Computed values

compound & system & functional & remark & result \\
\hline
adlayer of Cp on Si-terminated tetragonal MoSi2(112) & surface cell area 1.24 nm² & rev-vdW-DF2 & not checked against measurements; the surface itself rearranges; a forced packing, past saturation & E$_f$ per adsorbate at 5.6 nm⁻² (average, referenced to CH$_4$(g) and H$_2$(g)) 5.97 eV \\
OH(ads) on Co(0001) & surface cell area 0.85 nm² & r2SCAN+rVV10//rev-vdW-DF2 & not checked against measurements & E$_f$ per adsorbate at 1.2 nm⁻² (average, referenced to H$_2$O(g) and H$_2$(g)) -0.87 eV; E$_f$ per adsorbate at 4.7 nm⁻² (average, referenced to H$_2$O(g) and H$_2$(g)) -0.71 eV; E$_f$ per adsorbate at 7.1 nm⁻² (average, referenced to H$_2$O(g) and H$_2$(g)) -0.64 eV; E$_f$ per adsorbate at 9.4 nm⁻² (average, referenced to H$_2$O(g) and H$_2$(g)) -0.60 eV \\
an adlayer of NH on Si-terminated C49-TiSi2(021) (axes a < c < b) & 1.36 nm² cell & optB88-vdW//rev-vdW-DF2 & not checked against measurements; the surface itself rearranges; lies above a mixture of thinner and denser layers in rev-vdW-DF2 & E$_f$ per adsorbate at 9.6 nm⁻² (average, referenced to NH$_3$(g) and H$_2$(g)) -0.62 eV; E$_f$ per adsorbate at 11.1 nm⁻² (average, referenced to NH$_3$(g) and H$_2$(g)) -0.57 eV \\
atomic chlorine on the Si-terminated (011) face of IrSi (axes b < a < c) & surface cell area 1.57 nm² & rev-vdW-DF2 & not checked against measurements & E$_f$ per adsorbate at 0.6 nm⁻² (average, referenced to Cl$_2$(g)) -2.23 eV; E$_f$ per adsorbate at 2.5 nm⁻² (average, referenced to Cl$_2$(g)) -2.23 eV; E$_f$ per adsorbate at 5.1 nm⁻² (average, referenced to Cl$_2$(g)) -2.18 eV; E$_f$ per adsorbate at 6.4 nm⁻² (average, referenced to Cl$_2$(g)) -2.02 eV; E$_f$ per adsorbate at 7.6 nm⁻² (average, referenced to Cl$_2$(g)) -1.93 eV; E$_f$ per adsorbate at 8.9 nm⁻² (average, referenced to Cl$_2$(g)) -1.82 eV \\
surface-bound OH on the mixed Al/Sc-terminated (111) plane of Al$_3$Sc & surface cell area 1.16 nm² & r2SCAN+rVV10//rev-vdW-DF2 & not checked against measurements; the surface itself rearranges & E$_f$ per adsorbate at 14.6 nm⁻² (average, referenced to H$_2$O(g) and H$_2$(g)) -1.45 eV \\
an adlayer of atomic I on Co/Si-terminated CoSi2(110) & 1.21 nm² cell & rev-vdW-DF2 & not checked against measurements & E$_f$ per adsorbate at 5.8 nm⁻² (average, referenced to I2(g)) -1.46 eV; E$_f$ per adsorbate at 6.6 nm⁻² (average, referenced to I2(g)) -1.38 eV; E$_f$ per adsorbate at 7.4 nm⁻² (average, referenced to I2(g)) -1.32 eV \\
CH$_2$CHCH$_2$-covered Si-terminated PtSi(011) (cell axes b < a < c) & surface cell area 1.58 nm² & optB88-vdW//rev-vdW-DF2 & not checked against measurements & E$_f$ per adsorbate at 0.6 nm⁻² (average, referenced to CH$_4$(g) and H$_2$(g)) 1.76 eV; E$_f$ per adsorbate at 1.9 nm⁻² (average, referenced to CH$_4$(g) and H$_2$(g)) 1.78 eV; E$_f$ per adsorbate at 2.5 nm⁻² (average, referenced to CH$_4$(g) and H$_2$(g)) 1.81 eV; E$_f$ per adsorbate at 3.2 nm⁻² (average, referenced to CH$_4$(g) and H$_2$(g)) 1.89 eV; E$_f$ per adsorbate at 3.8 nm⁻² (average, referenced to CH$_4$(g) and H$_2$(g)) 1.93 eV; E$_f$ per adsorbate at 5.1 nm⁻² (average, referenced to CH$_4$(g) and H$_2$(g)) 2.01 eV \\
an adlayer of atomic Ti on Al-terminated Al3Ti(110) & 1.4 nm² cell & r2SCAN+rVV10//rev-vdW-DF2 & not checked against measurements; the surface itself rearranges; may include the slab's own magnetism; the program warned about an electronic state & adlayer formation energy per adsorbate at 17.1/nm², with bulk Ti as the reference state 0.26 eV \\
CH$_2$CHCH$_2$(ads) on Ru(0001) & surface cell area 1.02 nm² & RPBE//rev-vdW-DF2 & - & E$_f$ per adsorbate at 1.0 nm⁻² (average, referenced to CH$_4$(g) and H$_2$(g)) 3.03 eV; E$_f$ per adsorbate at 2.0 nm⁻² (average, referenced to CH$_4$(g) and H$_2$(g)) 3.03 eV; E$_f$ per adsorbate at 2.9 nm⁻² (average, referenced to CH$_4$(g) and H$_2$(g)) 3.10 eV; E$_f$ per adsorbate at 3.9 nm⁻² (average, referenced to CH$_4$(g) and H$_2$(g)) 3.23 eV; E$_f$ per adsorbate at 4.9 nm⁻² (average, referenced to CH$_4$(g) and H$_2$(g)) 3.68 eV; E$_f$ per adsorbate at 5.9 nm⁻² (average, referenced to CH$_4$(g) and H$_2$(g)) 4.07 eV \\
N overlayer of adatoms on Si-terminated TaSi$_2$(10$\bar{1}$2) & surface cell area 1.53 nm² & rev-vdW-DF2 & not checked against measurements; the surface itself rearranges & E$_f$ per adsorbate at 3.9 nm⁻² (average, referenced to N$_2$(g)) -1.18 eV; E$_f$ per adsorbate at 5.9 nm⁻² (average, referenced to N$_2$(g)) -1.06 eV; E$_f$ per adsorbate at 7.9 nm⁻² (average, referenced to N$_2$(g)) -1.03 eV; E$_f$ per adsorbate at 9.8 nm⁻² (average, referenced to N$_2$(g)) -0.96 eV; E$_f$ per adsorbate at 15.7 nm⁻² (average, referenced to N$_2$(g)) -0.81 eV \\
O-covered W(110) surface (atomic O adlayer) & surface cell area 1.14 nm² & rev-vdW-DF2 & - & E$_f$ per adsorbate at 0.9 nm⁻² (average, referenced to O$_2$(g)) -4.29 eV; E$_f$ per adsorbate at 2.6 nm⁻² (average, referenced to O$_2$(g)) -4.34 eV; E$_f$ per adsorbate at 5.3 nm⁻² (average, referenced to O$_2$(g)) -4.35 eV; E$_f$ per adsorbate at 7.9 nm⁻² (average, referenced to O$_2$(g)) -4.29 eV; E$_f$ per adsorbate at 10.5 nm⁻² (average, referenced to O$_2$(g)) -4.23 eV; E$_f$ per adsorbate at 14.1 nm⁻² (average, referenced to O$_2$(g)) -4.08 eV \\
Cl overlayer of adatoms on Si-terminated NiSi$_2$(111) & surface cell area 1.15 nm² & r2SCAN+rVV10//rev-vdW-DF2 & not checked against measurements & E$_f$ per adsorbate at 0.9 nm⁻² (average, referenced to Cl$_2$(g)) -2.37 eV; E$_f$ per adsorbate at 3.5 nm⁻² (average, referenced to Cl$_2$(g)) -2.30 eV; E$_f$ per adsorbate at 5.2 nm⁻² (average, referenced to Cl$_2$(g)) -2.24 eV; E$_f$ per adsorbate at 7.8 nm⁻² (average, referenced to Cl$_2$(g)) -2.20 eV \\
an adlayer of atomic F on Al/Co-terminated CoAl(110) & 0.91 nm² cell & r2SCAN+rVV10//rev-vdW-DF2 & not checked against measurements; the slab's lower magnetic state isn't used & E$_f$ per adsorbate at 1.1 nm⁻² (average, referenced to F$_2$(g)) -3.82 eV; E$_f$ per adsorbate at 4.4 nm⁻² (average, referenced to F$_2$(g)) -4.00 eV; E$_f$ per adsorbate at 8.8 nm⁻² (average, referenced to F$_2$(g)) -3.97 eV \\
CHC(ads) on Rh(211) & surface cell area 1.07 nm² & r2SCAN+rVV10//rev-vdW-DF2 & the slab's lower magnetic state isn't used & E$_f$ per adsorbate at 7.5 nm⁻² (average, referenced to CH$_4$(g) and H$_2$(g)) 2.52 eV \\
adlayer of NbCp on Si-terminated NbSi2(10-12) & surface cell area 1.53 nm² & RPBE//rev-vdW-DF2 & not checked against measurements & E$_{form}$ per adsorbate (mean, 0.7 nm⁻², reference states Nb(s), CH$_4$(g), H$_2$(g)) 4.38 eV; E$_{form}$ per adsorbate (mean, 1.3 nm⁻², reference states Nb(s), CH$_4$(g), H$_2$(g)) 4.53 eV \\
NiSi(111) (Ni/Si-terminated) with an acac adlayer & 1.16 nm² cell, acac: acetylacetonate & rev-vdW-DF2 & not checked against measurements & coverage-dependent average formation energy per adsorbate, θ = 1.7 nm⁻², relative to CH$_4$, H$_2$O and H$_2$ in the gas phase 3.32 eV; coverage-dependent average formation energy per adsorbate, θ = 2.6 nm⁻², relative to CH$_4$, H$_2$O and H$_2$ in the gas phase 3.29 eV; coverage-dependent average formation energy per adsorbate, θ = 4.3 nm⁻², relative to CH$_4$, H$_2$O and H$_2$ in the gas phase 4.39 eV \\
I overlayer of adatoms on Si-terminated Mo$_3$Si(110) & surface cell area 1.35 nm² & r2SCAN+rVV10//rev-vdW-DF2 & not checked against measurements & E$_f$ per adsorbate at 7.4 nm⁻² (average, referenced to I2(g)) -1.36 eV \\
an adlayer of OH on Si-terminated ZrSi2(021) (axes c < a < b) & 0.92 nm² cell & r2SCAN+rVV10//rev-vdW-DF2 & not checked against measurements & E$_f$ per adsorbate at 1.1 nm⁻² (average, referenced to H$_2$O(g) and H$_2$(g)) -1.59 eV; E$_f$ per adsorbate at 4.4 nm⁻² (average, referenced to H$_2$O(g) and H$_2$(g)) -1.36 eV \\
Me-amd/Cu(111) adlayer system & 0.9 nm² cell, Me-amd: N,N'-dimethylacetamidinate & RPBE//rev-vdW-DF2 & not checked against measurements & coverage-dependent average formation energy per adsorbate, θ = 1.1 nm⁻², relative to CH$_4$, NH$_3$ and H$_2$ in the gas phase 5.76 eV; coverage-dependent average formation energy per adsorbate, θ = 2.2 nm⁻², relative to CH$_4$, NH$_3$ and H$_2$ in the gas phase 5.83 eV; coverage-dependent average formation energy per adsorbate, θ = 3.3 nm⁻², relative to CH$_4$, NH$_3$ and H$_2$ in the gas phase 6.35 eV; coverage-dependent average formation energy per adsorbate, θ = 4.4 nm⁻², relative to CH$_4$, NH$_3$ and H$_2$ in the gas phase 7.40 eV \\
adlayer of dmap on Ni-terminated δ-Ni2Si(100) (axes b < a < c) & 1.05 nm² cell, dmap: 1-dimethylamino-2-propoxide & RPBE//rev-vdW-DF2 & not checked against measurements; a forced packing, past saturation & adlayer formation energy per adsorbate at 4.8 nm⁻², from CH$_4$(g), H$_2$O(g), NH$_3$(g) and H$_2$(g) 7.03 eV \\
B-covered Ni(111) surface (atomic B adlayer) & surface cell area 0.85 nm² & optB88-vdW//rev-vdW-DF2 & not checked against measurements; the surface itself rearranges; may be far too high, as forms that rebuild the surface were set aside; the thin slab's top layer has slid & E$_f$ per adsorbate at 15.3 nm⁻² (average, referenced to BH$_3$(g) and H$_2$(g)) -1.06 eV \\
Ta overlayer of adatoms on Al-terminated Al$_3$Ta(110) & surface cell area 1.4 nm² & r2SCAN+rVV10//rev-vdW-DF2 & not checked against measurements & adlayer formation energy per adsorbate at 0.7/nm², with bulk Ta as the reference state 2.41 eV; adlayer formation energy per adsorbate at 17.2/nm², with bulk Ta as the reference state 0.70 eV \\
atomic N overlayer on the mixed Sc/Si termination of ScSi(010) (axis convention c < a < b) & surface cell area 1.16 nm² & optB88-vdW//rev-vdW-DF2 & not checked against measurements; the surface itself rearranges; lies above a mixture of thinner and denser layers in rev-vdW-DF2; the thin slab's top layer has slid & E$_f$ per adsorbate at 12.0 nm⁻² (average, referenced to N$_2$(g)) -1.39 eV \\
an adlayer of NH2 on Pt(111) & 1.29 nm² cell & r2SCAN+rVV10//rev-vdW-DF2 & a forced packing, past saturation; the thin slab's top layer has slid & E$_f$ per adsorbate at 14.8 nm⁻² (average, referenced to NH$_3$(g) and H$_2$(g)) 1.05 eV \\
adlayer of C$_2$H$_5$ on Al-terminated γ-TiAl(110) & surface cell area 1.37 nm² & r2SCAN+rVV10//rev-vdW-DF2 & not checked against measurements; the surface itself rearranges; the slab's lower magnetic state isn't used & E$_f$ per adsorbate at 6.6 nm⁻² (average, referenced to CH$_4$(g) and H$_2$(g)) 1.41 eV \\
TiSi(210) slab (bulk axes b < c < a) with a layer of I adatoms on its Si-terminated surface & surface cell area 0.97 nm² & r2SCAN+rVV10//rev-vdW-DF2 & not checked against measurements & E$_f$ per adsorbate at 1.0 nm⁻² (average, referenced to I2(g)) -1.65 eV; E$_f$ per adsorbate at 3.1 nm⁻² (average, referenced to I2(g)) -1.70 eV; E$_f$ per adsorbate at 4.1 nm⁻² (average, referenced to I2(g)) -1.72 eV; E$_f$ per adsorbate at 5.1 nm⁻² (average, referenced to I2(g)) -1.63 eV; E$_f$ per adsorbate at 6.2 nm⁻² (average, referenced to I2(g)) -1.57 eV; E$_f$ per adsorbate at 7.2 nm⁻² (average, referenced to I2(g)) -1.52 eV \\
an adlayer of NH2 on Ir(211) & 1.09 nm² cell & r2SCAN+rVV10//rev-vdW-DF2 & at best metastable in rev-vdW-DF2 & E$_f$ per adsorbate at 14.6 nm⁻² (average, referenced to NH$_3$(g) and H$_2$(g)) -0.06 eV \\
Cl overlayer of adatoms on Al-terminated RuAl(100) & surface cell area 1.07 nm² & RPBE//rev-vdW-DF2 & not checked against measurements; a forced packing, past saturation & E$_f$ per adsorbate at 14.9 nm⁻² (average, referenced to Cl$_2$(g)) -0.64 eV \\
an adlayer of CN on Si-terminated HfSi(210) (axes b < c < a) & 1.07 nm² cell & RPBE//rev-vdW-DF2 & not checked against measurements; the surface itself rearranges; at best metastable in rev-vdW-DF2; may be far too high, as forms that rebuild the surface were set aside & coverage-dependent average formation energy per adsorbate, θ = 11.2 nm⁻², relative to CH$_4$, NH$_3$ and H$_2$ in the gas phase 3.40 eV \\
BH(ads) on Mo(111) & surface cell area 1.2 nm² & rev-vdW-DF2 & at best metastable in rev-vdW-DF2; a forced packing, past saturation & E$_f$ per adsorbate at 23.3 nm⁻² (average, referenced to BH$_3$(g) and H$_2$(g)) -1.39 eV \\
surface-bound CHC on the mixed Si/Ti-terminated (0001) plane of Ti$_5$Si$_3$ & surface cell area 1.44 nm² & rev-vdW-DF2 & not checked against measurements; the surface itself rearranges; a forced packing, past saturation; the program warned about an electronic state & E$_f$ per adsorbate at 9.0 nm⁻² (average, referenced to CH$_4$(g) and H$_2$(g)) 3.07 eV \\
adlayer of Me-amd on Al-terminated θ-CuAl2(001) & 1.83 nm² cell, Me-amd: N,N'-dimethylacetamidinate & optB88-vdW//rev-vdW-DF2 & not checked against measurements & coverage-dependent average formation energy per adsorbate, θ = 3.8 nm⁻², relative to CH$_4$, NH$_3$ and H$_2$ in the gas phase 2.81 eV \\